Within HSE06 hybrid DFT, N_O defect near the interface between amorphous HfO2 and the amorphous InGaZn4O7 beneath it (site with 1 Ga and 2 Zn neighbors in amorphous InGaZn4O7, 4.0 Å away from interface 2) (remark: one site in one model; a metastable level; the glass itself may hold the carrier; includes a wider rearrangement of the stack; not converged with the cell's size; this method missed its lab check) is found to have a thermodynamic transition level ε(+4/+3) relative to the valence band maximum of amorphous InGaZn4O7 of 1.97 eV, a trap level (+4/+3) below E_C of a-InGaZn4O7 of 0.51 eV, a thermodynamic transition level ε(+4/+3) relative to the valence band maximum of amorphous HfO2 of 1.99 eV and a trap level (+4/+3) below E_C of a-HfO2 of 3.56 eV.
Within LC-ωPBE-D3(BJ)/SMD//B3LYP-D4, the aqueous cleavage of the Ge-O bond of Ge(OH)2F-OSiH3 (a cluster model of SiGe's oxide) by OH⁻ (3 further explicit waters, etchant at 1 mol/L, an alternative to the lowest path found, associative path) (remark: this method missed its lab check) is found to have a ΔG‡ at 25 °C (maximum rise in G from the reactants or any prior minimum) of 49.7 kJ mol⁻¹.
Within RPBE//rev-vdW-DF2, SiH3N(CH3)2 on tetragonal MoSi2(112), Si-terminated, precovered with CO (8.1 nm⁻²) (lateral cell area: 1.24 nm²) (remark: the same calculation in rev-vdW-DF2 missed its lab check on clean surfaces; the surface itself rearranges; the layer rearranges into a lower form than its reference; the layer has a lower arrangement that the search missed; may include a further rebuilding of the surface) is found to have an adsorption energy E_ads (negative = bound) of 0.24 eV.
An O atom (bonded to 2 Ga and 1 Zn; 3.76 Å from the defect) at an O vacancy (charge +2; the missing O was bonded to 1 In, 2 Ga and 1 Zn; nearest metals In at 2.1 Å, Zn at 2.3 Å, Ga at 2.4 Å, Ga at 2.4 Å and In at 2.8 Å) in amorphous In-Ga-Zn-O (In:Ga:Zn = 1:3:2) was studied in LAK on r²SCAN geometries (remark: such values missed their lab check; a learned potential made the glass), where its ¹⁷O quadrupolar coupling constant C_Q equals -4.54 MHz.
A Be-for-Ir substitution in iridium(IV) oxide (IrO2) in P42/mnm (element-rich limits at μ_i = μ_i(pure element) or where a vacancy formation energy reaches zero, other compounds neglected) was studied in optB86b-vdW on r²SCAN geometries (remark: not checked against measurements), where its defect formation energy of dissolved Be, Ir-rich chemical potentials, bulk Be reference equals -2.57 eV and its defect formation energy of dissolved Be, O-rich chemical potentials, bulk Be reference equals -5.41 eV.
Within r²SCAN on HSE06 geometries, F on O's site next to Mg on Al's site in alpha-Al2O3 in R-3c (charge +1, spin 1/2, about C1 symmetry, nucleus: O with 3 Al at 1.88 to 2.08 Å and 1 Mg at 2.22 Å, with the most spin) (remark: HSE06, which gave the structure, may spread the hole too far) is found to have a quadrupolar coupling constant χ of oxygen-17 of -8.95 MHz and a Voronoi spin population of the atom of 0.560 electrons.
Cl_i diffusion in iridium monosilicide (IrSi) in Pnma was studied in PBEsol on rescaled r²SCAN geometries (remark: not checked against measurements; the small cell strains the interstitial, raising its energy; the small cell strains the saddle, raising its energy), where its diffusion barrier along [010] without ZPE correction equals 0.91 eV and its diffusion barrier along [010] with r2SCAN zero-point correction equals 0.89 eV.
Within rev-vdW-DF2, the reaction N2H4* → 2 NH2* on Mo(110) precovered with 2.3 acac per nm² (1.75 nm² cell, acac: acetylacetonate) (remark: this method missed its lab check on clean surfaces' barriers; the layer has a lower arrangement that the search missed; any barrier to entering the layer is left out) is found to have a transition-state energy relative to the gas-phase reactant of -1.33 eV.
Within transition-state theory on HSE06-D3(BJ)//r²SCAN+rVV10, the reaction NH2* + H2S → SH* + NH3 (surface group's replacement) on amorphous Si3N4 with 4.3 NH2 and 4.3 NH per nm² (lateral cell size 1.16 nm²) (remark: not checked against measurements; a higher saddle may lie on the way; its edge-sharing tetrahedra may be unusually reactive; one patch of a glass that a learned potential made) is found to have a log10 of the first-order rate constant in s⁻¹ for barrier crossing from the adsorbed state at 300 °C of 2.5 and a log10 of the first-order rate constant in s⁻¹ for barrier crossing from the adsorbed state at 400 °C of 3.8.
the gas-phase abstraction Ru(C6H6)(chd) + Br → Ru(cyclo[CH2CHCHCHCHCH])(C6H6) + HBr (chd: 1,3-cyclohexadiene) was studied in PW6B95-D3(BJ)//ωB97X-D3(BJ) (remark: the same calculation in ωB97M-V missed its lab check on activation energies; the saddle lies below the separated products), where its doublet TS enthalpy relative to isolated reactants (T = 298 K) equals -40.1 kJ mol⁻¹.
An ordered monolayer of the sulfonic acid C12H26O3S (R-SO3H → RSO3* + ½ H2, R = dodecyl) on bare Al(111) (4.84 molecules per nm², 1 per cell) was studied in BEEF-vdW on rev-vdW-DF2 geometries (remark: not checked against measurements; a thicker slab binds a little more weakly), where its ΔE_rxn per molecule (vs uncoated surface + gas, negative if favourable) equals -2.41 eV.
The reaction Fe(py)* + 2 Cl* → Fe vacancy + FeCl2(py)(g) (py = pyridine) at a top Fe atom (originally bonded to 5 Cl) on FeCl2(10-14) (1.50 nm² cell) was studied in HSE06-D3(BJ)//r²SCAN+rVV10 (remark: not checked against measurements; includes a rearrangement of the surface; the vacancy's form may be peculiar to r2SCAN+rVV10), where its etch product desorption energy equals 3.38 eV.
a cluster of 2 Nb atoms on a MoSe2 monolayer (lowest-energy geometry found, no chemical reaction with the support) was studied in DFT (PBEsol) (remark: the same calculation in r2SCAN+rVV10 missed its lab check; rests on an intact structure that is metastable against reacting with the surface), where its cluster binding energy per atom vs. separated adatoms on the surface (positive = bound) equals 1.25 eV, its reaction energy for cluster(N) → cluster(N−1) + isolated adatom, all adsorbed equals 2.50 eV and its ΔE per atom relative to bulk metal equals 3.77 eV.
a Ga vacancy near the interface of Al2O3 on In0.5Ga0.5As(110) (9.1 Å into the In0.5Ga0.5As from interface 2, the lower (110) face of In0.5Ga0.5As against Al2O3, at a site bonded to 4 As) was studied in TASK (remark: one site in one model; the defect moves or rebonds away from this site; the same calculation in HSE06 missed its lab check), where its effective correlation energy U_eff at charge state +2 equals -0.81 eV, its effective correlation energy U_eff at charge state +1 equals 1.68 eV, its effective correlation energy U_eff at charge state 0 equals -0.32 eV and its effective correlation energy U_eff at charge state -1 equals -0.27 eV.
Within DFT (PBEsol), 6-atom Pd nucleus on an Ag(111) substrate (no chemical reaction with the support) (remark: the same calculation in r2SCAN+rVV10 missed its lab check; rests on an intact structure that is metastable against reacting with the surface) is found to have a heaped or upright form energy, taken relative to the flat-lying form of 0.70 eV.
Sr,Mo-codoped polar orthorhombic HfO2 (Pca2₁) with 6.25% Sr and 6.25% Mo on the cation sites (unstressed, one Hf28Sr2Mo2O64 special quasi-random structure, single-domain, long axis labelled 1, positive 3 along the polarization relative to the fluorite parent phase) was studied in HSE06 hybrid DFT (remark: not checked against measurements), where its d33,f (clamped film, along c) equals -6.61 pm/V.